Simulation summary

1. gallium monoarsenide in F-43m, No. 216, Se_As at the (111) intrinsic stacking fault, q = +1, with respect to the same defect in the bulk on the polar fault's low-energy side: r2SCAN (VASP) (remark: not checked against measurements; uncertain by about 0.005 eV from the potential step across the fault) segregation energy E_seg (negative if favourable) in locally hexagonal stacking, 0.4 Å from the fault centre on the anion-face side -0.026 eV, segregation energy in a hexagonally stacked layer 2.9 Å from the fault centre towards the cation face -0.018 eV, site energy E_site in cubic (ABC) stacking at a distance of 3.7 Å from the central plane of the fault in the anion-face direction -0.004 eV, site energy E_site in cubic (ABC) stacking at a distance of 10.2 Å from the central plane of the fault in the anion-face direction 0.002 eV
2. carborundum in P63mc, No. 186, substitutional B on the Si site at the (5,3) triple Shockley stacking fault on the (0001) plane, polytype 4H, Zhdanov indices listed towards the silicon face, defect charge -1, with respect to its bulk h site on whichever side of the polar fault is lower in energy: HSE06 on r2SCAN geometries (VASP) (remark: not checked against measurements; uncertain by about 0.01 eV from the potential step across the fault) site energy E_site in cubic (ABC) stacking at a distance of 0.9 Å from the central plane of the fault in the anion-face direction 0.112 eV, segregation energy in a hexagonally stacked layer 1.6 Å from the fault centre towards the cation face 0.064 eV